Simulation summary

Within PET-OMat-S (machine-learned potential), hexagonal MoVSi in P-62m, no. 189 is found to have an elastic stiffness constant C44 of 128.4 GPa, a Voigt-Reuss-Hill Poisson ratio ν_VRH of 0.289, a v_L (polycrystal) of 7.051 km/s, an aggregate shear-wave velocity V_S of 3.843 km/s and a Debye temperature derived from elastic moduli of 531.1 K.